HSE06 on r²SCAN+rVV10 geometries gives a freestanding (010)-oriented ZrO2 thin film 8 cation layers thick, cut from the ferroelectric orthorhombic Pca2_1 phase (polar axis c, in-plane lattice relaxed, with areas as cut, bare) (remark: not checked against measurements; the k-mesh can miss a band edge) an energy from the valence band maximum to the vacuum level (average of both surfaces) of 8.14 eV, an electron affinity averaged over both surfaces of 2.99 eV and a theoretical band-gap energy (counting any surface states) of 5.15 eV.
one-shot HSE06 on r²SCAN+rVV10 orbitals and geometries predicts that an unsupported (-101) nanosheet comprising 16 cationic layers of m-HfO2 (P21/c) (bare) (remark: this method missed its lab check; the k-mesh can miss a band edge) has an ionization energy from the bulk VBM averaged over both surfaces of 7.72 eV.
HSE06 on r²SCAN+rVV10 geometries predicts that a freestanding Hf0.5Zr0.5O2 membrane with (110) faces and 2 cation layers, derived from the tetragonal P42/nmc polymorph (indexed on a 3.6 × 3.6 × 5.2 Å cell, Hf and Zr in alternate planes, with 2 H2O taken up on each face per 26 Å² cell) (remark: this method missed its lab check; sensitive to the arrangement of H; the k-mesh can miss a band edge) has an ionization energy from the bulk VBM averaged over both surfaces of 6.59 eV.